r²SCAN run on α-quartz SiO2 (space group P3221), Al on Si's site next to a vacancy of O, net spin 0 μB at charge +1 and 1 μB at charge 0, in a metastable form at charge 0 (remark: one charge is never the lowest (negative U); from an extrapolated curve; such values missed their lab check) finished: structural relaxation energy of the q = 0 state from the atomic positions of the q = +1 state = 1.88 eV